First-principles data

Gd-doped wurtzite Al0.67Sc0.33N with Gd on 4.17% of cation sites, zero stress, one Al30Sc16Gd2N48 special quasirandom structure (SQS), single-domain | r2SCAN (remark: not checked against measurements) | piezoelectric stress coefficient e33 2.47 C/m2 | piezoelectric stress coefficient e31 -0.71 C/m2 | piezoelectric stress coefficient e15 -0.24 C/m2 | e31,f -2.29 C/m2
molybdenum disilicide (I4/mmm), freestanding 0.63-nm-diameter nanowire oriented along the [001] direction, modeled as a periodic Mo6Si12 cell of 18 atoms | r2SCAN (remark: another spin state competes) | N(EF) 0.752 states/(eV atom)
the reaction SiH2Cl2* → SiHCl2* + H* on Cu(111) | harmonic transition-state theory on rev-vdW-DF2 (remark: this method missed its lab check on barriers) | log10 of the forward rate constant in s⁻¹ at 200 °C 13.0 | log10 of the forward rate constant in s⁻¹ at 300 °C 13.1 | log10 of the forward rate constant in s⁻¹ at 400 °C 13.1 | log10 of the reverse rate constant in s⁻¹ at 300 °C, per site at unit coverages 9.4 | log10 of the fraction of gas-phase collisions with the surface that lead to reaction at 300 °C -0.1
clean molybdenum (110) surface, ordered monolayer of the carboxylic acid C9H18O2 (R-COOH → RCOO* + ½ H2, R = octyl) | BEEF-vdW on rev-vdW-DF2 geometries (remark: not checked against measurements; a small difference, which magnifies errors; at one density or more, a carboxylate has bent over, and binds through its carbon too) | ΔE per added molecule (3.58 → 4.09 molecules/nm², ΔE < 0 favorable) -1.3 eV | ΔE per added molecule (4.09 → 4.77 molecules/nm², ΔE < 0 favorable) -2.0 eV